First-principles data

Q: What does ωB97M-V//ωB97X-D3(BJ) give for the metathesis reaction PtCl2(CO)2 + AlH(CH3)2 → PtHCl(CO)2 + Al(CH3)2Cl in the gas phase (remark: not checked against measurements)?
A: The reaction enthalpy ΔH<sub>r</sub> (298 K) is -154.3 kJ mol⁻¹, the reaction Gibbs energy Δ<sub>r</sub>G at 100 °C and 1 bar is -159.5 kJ mol⁻¹, the reaction Gibbs energy Δ<sub>r</sub>G at 200 °C and 1 bar is -160.9 kJ mol⁻¹, the reaction Gibbs energy Δ<sub>r</sub>G at 300 °C and 1 bar is -162.2 kJ mol⁻¹ and the reaction Gibbs energy Δ<sub>r</sub>G at 400 °C and 1 bar is -163.5 kJ mol⁻¹.

Q: What does harmonic transition-state theory on r2SCAN+rVV10//rev-vdW-DF2 give for the elementary step *PF → *F + *P on Rh(111) (remark: the same calculation in rev-vdW-DF2 missed its lab check on barriers; the slab's lower magnetic state isn't used)?
A: The log10 k<sub>fwd</sub> (s⁻¹) at 200 °C is 1.2, the log10 k<sub>fwd</sub> (s⁻¹) at 300 °C is 3.3, the log10 k<sub>fwd</sub> (s⁻¹) at 400 °C is 4.8 and the common logarithm of the rate constant of the back reaction in s⁻¹ per site, at 300 °C and unit coverages is 6.8.

Task: estimate the LAK on r2SCAN geometries result for a Ga atom (bonded to 4 O; 2.66 Å from the defect) at an O vacancy (charge +2; the missing O was bonded to 1 In, 2 Ga and 1 Zn; nearest metals In at 2.3 Å, Zn at 2.3 Å, Ga at 2.4 Å, Ga at 2.7 Å and Ga at 2.9 Å) in glassy InGaZnO<sub>4</sub> (remark: such values missed their lab check; a learned potential made the glass; includes a lasting rearrangement of the glass).
Answer: ⁷¹Ga quadrupole coupling C_Q (eQV_zz/h) -16.0 MHz

Task: estimate the HISS result for one H atom captured in an O vacancy in a-InGaZnO_x (In:Ga:Zn = 3:1:2) (E<sub>F</sub> − E<sub>CBM</sub> = 0, vs. ½O<sub>2</sub> and ½H<sub>2</sub>) (remark: a learned potential made the glass; not checked against measurements).
Answer: root-mean-square deviation of the formation energy from its site average, charge +1 0.29 eV

Q: What does CCSD(T)//ωB97X-D3(BJ) give for the gas-phase dissociative electron attachment e⁻ + ReO3(OMe) → ReO3⁻ + OCH3 (remark: not checked against measurements; some of this molecule's thresholds have a large triples correction)?
A: The thermodynamic energy threshold E<sub>thr</sub> at 0 K is 0.70 eV.

Task: estimate the r2SCAN meta-GGA result for a Zn atom (neighbours O at 1.94, 1.95, 2.05 and 2.27 Å; H at 1.67 Å; nearest metal In at 2.99 Å; 1.67 Å from the defect) at an O vacancy holding two H (charge +1; as two H on metals; the missing O was bonded to 1 In, 1 Ga and 2 Zn; nearest metals In at 1.8 Å, Zn at 2.2 Å, Zn at 2.2 Å, Ga at 2.3 Å and Zn at 3.5 Å) in amorphous In-Ga-Zn oxide (In:Ga:Zn = 2:1:1) (remark: a learned potential made the glass; the structure isn't a minimum in HSE06; the isotropic part lacks core polarization; this form is never the stable one in HSE06).
Answer: isotropic value of the ⁶⁷Zn hyperfine A tensor -55.1 MHz, principal ⁶⁷Zn HFCC (smallest in magnitude) -43.9 MHz, principal value of A(⁶⁷Zn) with the second-largest magnitude -48.1 MHz and ⁶⁷Zn HFC tensor principal value of greatest magnitude -73.3 MHz

Q: What does r2SCAN ΔSCF give for the complex formed by an O self-interstitial and a C atom occupying an Al lattice site in alpha-alumina (charge +1, atom: C with 4 O at 1.38 to 1.42 Å, part of the defect) (remark: such values missed their lab check; less sure, as charge may have moved towards the hole)?
A: The ΔE<sub>B</sub>(C 1s) relative to C_Al (q = +1) is 0.14 eV and the core-hole screening contribution to the C 1s binding-energy shift with respect to substitutional C_Al with charge +1 is 0.10 eV.

Q: What does r2SCAN+rVV10 give for WSe2 (P63/mmc) (2H polytype, in tension along [0001], other stresses relaxed) (remark: not checked against measurements)?
A: The nominal tensile strain at the stress maximum is 8.8 %.

Q: What does r2SCAN with semicore states give for an O atom (bonded to 1 In and 3 Ga at 1.85 to 2.58 Å) in amorphous In-Ga-O with In:Ga = 1:1 (quenched structure 2, no defects) (remark: such values missed their lab check; a learned potential made the glass)?
A: The nuclear quadrupole coupling constant C_Q of ¹⁷O is -4.33 MHz.

Task: estimate the ωB97X-D3(BJ) result for the transition state of the gas-phase reaction Ru(tmm)(CO)2 + SiH3NHSiH3 → RuH(N(SiH3)2)(tmm)(CO)2 (triplet path; second reactant: a molecular model of an imide bridge; surface modeled: silicon nitride; tmm: trimethylenemethane).
Answer: r_H–N (breaking bond) 1.57 Å, breaking-bond H-N MBO 0.29, length of the developing ruthenium–hydrogen bond 1.65 Å, Mayer bond order of the developing ruthenium–hydrogen bond 0.58, length of the developing ruthenium–nitrogen bond 2.12 Å and Mayer bond order of the developing ruthenium–nitrogen bond 0.47

Task: estimate the r2SCAN meta-GGA result for an O atom (bonded to 3 Ga; 2.73 Å from the defect) at interstitial H (charge -1; as H on metal; nearest metals Ga at 1.6 Å, Ga at 2.2 Å, Ga at 2.5 Å, Ga at 2.6 Å and Ga at 3.2 Å) in glassy Ga<sub>2</sub>O<sub>3</sub> (remark: such values missed their lab check; a learned potential made the glass; usually not the lowest form at this charge; includes a lasting rearrangement of the glass).
Answer: nuclear quadrupole coupling constant C_Q of ¹⁷O 3.38 MHz and quadrupolar asymmetry 0.73

Q: What does r2SCAN+rVV10//rev-vdW-DF2 give for the surface reaction Ru(C<sub>2</sub>H<sub>5</sub>)(ads) + O(ads) → Ru(C<sub>2</sub>H<sub>4</sub>)(ads) + OH(ads) on Ru(10-15) (remark: the same calculation in rev-vdW-DF2 missed its lab check)?
A: The reaction barrier referenced to the separately adsorbed reactants is 1.48 eV.

Q: What does CCSD(T)//PBE0-D3(BJ) give for the gas-phase reaction P(NEt2)3 → P(NHEt)(NEt2)2 + C2H4 (remark: not checked against measurements)?
A: The ΔrH(298 K) is 72.1 kJ mol⁻¹.

Task: estimate the r2SCAN-D4//PBE0-D3(BJ) result for the gas-phase reaction Ir(MeCp)(CO)2 + NH3 → Ir(NH2)(CO)2 + MeCpH (remark: not checked against measurements).
Answer: ΔrH(298 K) 139.1 kJ mol⁻¹

Task: estimate the r2SCAN-D4//ωB97X-D3(BJ) result for neutral loss of AsH<sub>3</sub> on electron ionization of gaseous HfF<sub>4</sub>(AsH<sub>3</sub>) (products: HfF<sub>4</sub>⁺ + AsH<sub>3</sub> + 2 e⁻) (remark: not checked against measurements).
Answer: thermodynamic energy threshold E<sub>thr</sub> at 0 K 14.02 eV

Task: estimate the HSE06 hybrid DFT result for oxygen vacancy near the a-SiO<sub>2</sub>/a-InGaZnO<sub>4</sub> interface (6.3 Å into the amorphous InGaZnO4 from interface 2, total charge +2, reaction: H in the O vacancy + H on a nearby anion → the vacancy + H2) (remark: one path at one site in one model; the end is hardly a minimum; the reactants have a lower arrangement; not checked against measurements).
Answer: energy of reaction (final minus initial state) 0.71 eV

Q: What does RPBE on rescaled r2SCAN geometries give for a freestanding 3.98-nm-thick (110)-oriented thin film of Ta (tantalum) (#229) ([1-1-1] transport, 17 ML slab, 300 K) (remark: not checked against measurements)?
A: The width-normalised ballistic conductance for a chemical potential shift of -0.2 eV is 78.7 G₀/nm, the width-normalised ballistic conductance for a chemical potential shift of -0.1 eV is 76.7 G₀/nm, the width-normalised ballistic conductance for a chemical potential shift of +0.1 eV is 67.4 G₀/nm and the width-normalised ballistic conductance for a chemical potential shift of +0.2 eV is 63.6 G₀/nm.

Q: What does DFT (PBEsol) give for Au<sub>i</sub> migration in ordered Hf<sub>0.5</sub>Zr<sub>0.5</sub>O<sub>2</sub> (#7) (an ordered alloy, path: the lowest for long-range travel along one line, charge +3) (remark: depends on the cell's size; not checked against measurements)?
A: The diffusion barrier is 1.63 eV.

Q: What does RPBE on rescaled r2SCAN geometries (VASP) give for substitutional Mg on the Ag site at the (111) intrinsic stacking fault in Ag (silver) (#225) (remark: not checked against measurements)?
A: The E<sub>seg</sub> at the site nearest the fault plane, negative for binding is -0.008 eV.

Task: estimate the RPBE//rev-vdW-DF2 result for the surface reaction CCCHCC(a) → CHCC(a) + C2(a) on (Sc,Si)-terminated ScSi(010) in the c < a < b axis convention (remark: not checked against measurements; the program warned about an electronic state).
Answer: surface reaction energy ΔE, each adsorbate in its own cell -0.07 eV

Q: What does DD-r2SCAN give for a W interstitial defect in 4H-silicon carbide (total magnetization (μB): 1 for q = +3, 0 for q = +2)?
A: The mass-weighted displacement ΔQ between charge states +3 and +2 is 1.80 amu^½ Å and the max. atomic displacement, +3/+2 is 0.12 Å.

Task: estimate the r2SCAN+rVV10//rev-vdW-DF2 result for the reaction CCCCC* → CCC* + C2* on Si-terminated TaSi2(10-12) (remark: the same calculation in rev-vdW-DF2 missed its lab check; the surface itself rearranges).
Answer: energy barrier for the surface reaction from the adsorbed initial state 0.86 eV

Q: What does r2SCAN+rVV10//rev-vdW-DF2 give for a CHCHCHCC adsorbate on Al-terminated RuAl(100) bearing 5.6 Cl atoms nm⁻² (in-plane cell area 1.07 nm²) (remark: the same calculation in rev-vdW-DF2 missed its lab check on clean surfaces; the surface itself rearranges; the search may have missed a lower arrangement of the layer)?
A: The formation energy w.r.t. CH<sub>4</sub>(g) + H<sub>2</sub>(g) is 7.47 eV and the weakening of adsorption relative to the clean surface (positive if weaker) is -0.43 eV.

Q: What does ωB97M-V//ωB97X-D3(BJ) give for the gas-phase dissociation MoCp(allyl)(CO)2⁻ (rearranged) → Mo(allyl)(CO)2 + Cp⁻ (remark: not checked against measurements; a ground state's spin is unsure)?
A: The ΔE of dissociation at 0 K is 3.33 eV.

Task: estimate the DFT (PBEsol) result for a single Ru atom adsorbed on clean AlN(10-10) (adsorption only, no surface reaction) (remark: the same calculation in r2SCAN+rVV10 missed its lab check).
Answer: E<sub>b</sub> = E<sub>slab</sub> + E<sub>atom</sub> − E<sub>slab</sub>+atom 4.00 eV

Task: estimate the HISS result for a N-on-Si antisite in beta-silicon nitride (net magnetization 0 μB (q = -3), 1 μB (q = -4), metastable geometry for q = -3) (remark: a lower electronic state was found; one charge is never the lowest (negative U); the same atoms are lower as another defect; an unsure charge correction; such values missed their lab check).
Answer: Franck–Condon relaxation energy in charge state -3 after a vertical transition from charge state -4 1.64 eV

Task: estimate the HSE06 hybrid DFT result for a Mn atom occupying a Ga lattice site in wurtzite gallium nitride (#186) (charge +2, spin 1, about C3v symmetry, nucleus: Ga with 4 N at 1.93 to 2.04 Å, 3.21 Å from the atom with the most spin, mean of 3 alike) (remark: the isotropic part lacks core polarization).
Answer: ⁶⁹Ga isotropic hyperfine coupling 21.7 MHz and axial hyperfine coupling constant b of ⁶⁹Ga (with A∥ = a + 2b) 1.72 MHz

Q: What does one-shot HSE06 on r2SCAN+rVV10 orbitals and geometries give for a freestanding (101)-oriented rutile SnO<sub>2</sub> (P42/mnm) film 6 cation layers thick (both in-plane lattice parameters strained by -2%, bare faces) (remark: not checked against measurements; a one-shot gap may be too wide; the k-mesh can miss a band edge)?
A: The electron affinity averaged over both surfaces is 5.85 eV and the calculated band gap (counting any surface states) is 2.7 eV.

Q: What does r2SCAN meta-GGA give for W(P) Σ3 (111)/[1-10] symmetric tilt grain boundary, bcc W host with P at the boundary (W-site substitution at the site of greatest compression, GB area per solute 0.70 nm²) (remark: this method missed its lab check)?
A: The energy of the segregated solute minus that of the solute on a substitutional site in bulk W is -2.21 eV.

Task: estimate the CCSD(T)//ωB97X-D3(BJ) result for gas-phase negative ion formation via e⁻ + Ta(O)H<sub>2</sub> → TaH<sub>2</sub>⁻ + O (remark: not checked against measurements; some of this molecule's thresholds have a large triples correction; a ground state's spin is unsure).
Answer: thermodynamic energy threshold E<sub>thr</sub> at 0 K 7.55 eV

Q: What does rev-vdW-DF2//r2SCAN+rVV10 give for Hf(NMe2)4 adsorbed on amorphous HfO2 with 6.7 OH per nm² (coverage 0.84 per nm², reacted: HfC8H25N4 (with H from the surface, on Hf and O)) (remark: not checked against measurements; one small patch, and a learned potential made the glass; other products may be lower)?
A: The adsorption energy with surface reaction, referenced to the gas-phase molecule (exothermic negative) is -2.49 eV.

Q: What does PBE0-D3(BJ) give for gaseous AsMe2Ph?
A: The shortest center-to-ligand As-C distance is 1.956 Å, the largest As-C separation between central As and a ligand C is 1.963 Å, the intrinsic atomic orbital partial charge on the central arsenic is 0.55 e and the net atomic charge of the central arsenic atom by Bader partitioning is 0.92 e.